Simulation summary

HSEsol run on FeCoSi in P-62m, neutral Fe-on-Co antisite, 27-atom cell finished: N(E) within ~0.4 eV of EF = 0.215 states/eV per atom, spin polarization near the Fermi level = 3.29 %, net magnetic moment of the simulation cell (spin only) = 32.09 Bohr magnetons, maximum atom-resolved spin moment = 2.863 Bohr magnetons
DFT-HSE06 run on GeSi3C3Sn in Amm2, (010) surface, 6.9 Å film finished: calculated band gap = 0.00 eV
HSE06+D3 run on ordered Sc2Se1.5Te0.25S1.25 in P2/m finished: cell volume per atom = 23.9 Å^3/atom
PET-OMAD-S (machine-learned potential) run on Ba2CaB2Se5S in P1 finished: transverse elastic wave velocity in the polycrystal = 1.845 km s⁻¹, Debye temperature ΘD from the average sound velocity = 207.6 K
r2SCAN+rVV10 run on In6N2P3As in P3m1, sulfur on the nitrogen site (site 2 of 2), 1 out of 8 (remark: doubtful: the moment doesn't fit the electron count, so bands are partly filled on this k-mesh) finished: calculated energy gap between occupied and unoccupied states = 0.000 eV
DFT-r2SCAN run on Cs2PdAuO4 in Amm2, neutral cesium self-interstitial, 32-atom cell, μi = μi(pure element) finished: formation energy E_f = -2.11 eV
DFT-PBEsol run on SrCu3 in R-3m, Ag substituting for Cu (site 1 of 2), 4.17% Ag finished: N(E) within ~0.4 eV of EF = 0.399 states/eV per atom
TM run on Mg2Ir2Si in P4/mbm (remark: doubtful: it includes the strain energy of another functional's geometry) finished: E_f = -0.47 eV/atom
r2SCAN+D3(BJ)-ATM run on Cu5Si10Ge2P13 in Cm, well-separated dopants finished: pair interaction energy E_int (negative values indicate attraction) = -0.336 eV
DFT-r2SCAN run on BaCu3O4 in Cmmm, cobalt on the copper site (site 2 of 2), 1 out of 12 finished: substitution energy E_sub = -0.48 eV
DFT-PBEsol run on wurtzite CdS in P63mc, nickel on the cadmium site, 1 out of 18 finished: net magnetic moment of the simulation cell (spin only) = 2 Bohr magnetons, maximum atom-resolved spin moment = 1.200 Bohr magnetons
DFT-PBEsol run on VNbO4 in Cm, neutral vanadium vacancy defect (5-fold site), 36-atom simulation cell finished: spin polarization near the Fermi level = 72.77 %, net magnetic moment of the simulation cell (spin only) = 6.915 Bohr magnetons, maximum atom-resolved spin moment = 1.320 Bohr magnetons
DFT-r2SCAN run on CaMg6Zn6 in P6/mmm, (10-11) face, 8.4 Å thin film finished: mean nearest-neighbour (NN) spacing = 2.785 Å, film thickness t from the outermost nuclear positions = 7.712 Å, smallest interatomic separation = 2.591 Å
DFT-r2SCAN run on Ti3Fe8Al in P3m1, neutral titanium vacancy defect (next to 12 Fe and 4 Ti), 36-atom simulation cell (remark: doubtful) finished: average outward breathing displacement of the defect's nearest neighbours = -0.018 Å, greatest distance moved by any host atom = 0.092 Å
DFT-r2SCAN run on Ca5Pd2 in P-1, titanium on the calcium site (4-fold site), 1 out of 20 finished: N(E) within ~0.4 eV of EF = 0.710 states/eV per atom
PET-OMat-S (machine-learned potential) run on Cr2Pd3Pt5 in Pm (remark: not the ground state) finished: bulk elastic modulus = 148 GPa
DFT (LDA) run on Sc2Se3 in P-3m1 (remark: doubtful: it includes the strain energy of another functional's geometry) finished: E_f = -1.75 eV/atom
r2SCAN+SOC run on Sn4Cd2Te3S3 in Amm2 finished: cell volume per atom = 27.5 Å^3/atom
DFT-HSE06 run on TiTaW2 in Imm2, (010) face, 9.0 Å thin film finished: calculated band gap = 0.00 eV
HSE06+D3(BJ) run on ordered NbMoS1.5Se2.5 in Cm, 2D form, 1L finished: calculated band gap = 0.46 eV
HSEsol run on CaRh3Ge2 in P6/mmm finished: calculated band gap = 0.00 eV
DFT-PBEsol run on Rb3KAg2Sb2 in Pm, Te substituting for Sb (site 2 of 2), 1 in 8 (remark: doubtful) finished: net magnetic moment of the simulation cell (spin only) = 0.121 Bohr magnetons, maximum atom-resolved spin moment = 0.004 Bohr magnetons
DFT-HSE06 run on YWN3 in C2/c, (001) face, 5.8 Å thin film finished: calculated minimum direct energy gap = 2.760 eV
DFT-PBEsol run on Zr4PtSi in P4/mcc, (101) face, 8.3 Å thin film finished: N(E) within ~0.2 eV of EF = 1.032 states/eV per atom